Computed values

## the second transition state in the aqueous cleavage of the Si-Si bond of SiH(SiH3)2-SiH3 (a cluster model of silicon) by HF2⁻, 3 further explicit waters, etchant at 1 mol/L, associative path; at this point: Si-Si breaks and H transfer
ωB97M-V/SMD//B3LYP-D4 results
Si-Si Wiberg bond order (bond to the leaving group): 0.12
intrinsic atomic orbital charge on the central Si: 0.65 e
intrinsic atomic orbital charge on the leaving Si: -0.08 e

## first transition state in the aqueous oxidation of the Si-Si bond of SiF2-Si on an edge of a ten-atom cage cut from silicon and capped with H, as on a (100) face (a cluster model of silicon) by H2O2, 3 further explicit waters, etchant at 1 mol/L, multistep oxidation; at this point: Si-O forms and H transfer
ωB97M-V/SMD//B3LYP-D4 results
Si-Si Wiberg bond order (bond to the leaving group): 0.90
intrinsic atomic orbital charge on the central Si: 1.19 e
intrinsic atomic orbital charge on the leaving Si: -0.04 e
Si-O Wiberg bond order (forming bond): 0.35

## second transition state in the aqueous cleavage of the Si-Si bond of SiH2(SiH3)-SiH3 (a cluster model of silicon) by water (helped by ethylenediamine), 3 further explicit waters, etchant at 1 mol/L, associative path; at this point: Si-Si breaks
ωB97M-V/SMD//B3LYP-D4 results
Si-Si Wiberg bond order (bond to the leaving group): 0.46
intrinsic atomic orbital charge on the central Si: 0.68 e
intrinsic atomic orbital charge on the leaving Si: -0.08 e

## third transition state in the aqueous oxidation of the Si-Si bond of SiH2(OH)-SiH2OH (a cluster model of silicon) by H2O2, 3 further explicit waters, etchant at 1 mol/L, multistep oxidation; at this point: 2 Si-O bonds form, Si-Si breaks, O-O breaks and 2 H transfers
ωB97M-V/SMD//B3LYP-D4 results
Si-Si Wiberg bond order (bond to the leaving group): 0.67
intrinsic atomic orbital charge on the central Si: 0.91 e
intrinsic atomic orbital charge on the leaving Si: 0.89 e
Si-O Wiberg bond order (forming bond): 0.10

## first intermediate in the aqueous cleavage of the Si-Si bond of SiH(SiH3)2-SiH3 (a cluster model of silicon) by OH⁻, 3 further explicit waters, etchant at 1 mol/L, associative path; at this point: adduct
ωB97M-V/SMD//B3LYP-D4 results
Si-Si Wiberg bond order (bond to the leaving group): 0.96
intrinsic atomic orbital charge on the central Si: 0.41 e
intrinsic atomic orbital charge on the leaving Si: 0.33 e
Si-O Wiberg bond order (new bond): 0.40

## the first intermediate in the aqueous cleavage of the Si-Si bond of SiH2F-SiH3 (a cluster model of silicon) by F⁻, 3 further explicit waters, etchant at 1 mol/L, associative path; at this point: adduct
ωB97M-V/SMD//B3LYP-D4 results
Si-Si Wiberg bond order (bond to the leaving group): 0.95
intrinsic atomic orbital charge on the central Si: 0.95 e
intrinsic atomic orbital charge on the leaving Si: 0.30 e

## the intermediate in the aqueous oxidation of the Si-Si bond of SiH-Si across the dimer of a nine-atom cage cut from Si(100) and capped with H (a cluster model of silicon) by H2O2, 3 further explicit waters, etchant at 1 mol/L, multistep oxidation; at this point: with the bond whole
ωB97M-V/SMD//B3LYP-D4 results
Si-Si Wiberg bond order (bond to the leaving group): 0.94
intrinsic atomic orbital charge on the central Si: 0.03 e
intrinsic atomic orbital charge on the leaving Si: 0.29 e

## first transition state in the aqueous cleavage of the Si-Si bond of SiH(SiH3)(OH)-SiH3 (a cluster model of silicon) by water, 3 further explicit waters, in pure water, associative path; at this point: Si-O forms and 2 H transfers
ωB97M-V/SMD//B3LYP-D4 results
Si-Si Wiberg bond order (bond to the leaving group): 0.93
intrinsic atomic orbital charge on the central Si: 0.81 e
intrinsic atomic orbital charge on the leaving Si: 0.31 e
Si-O Wiberg bond order (forming bond): 0.43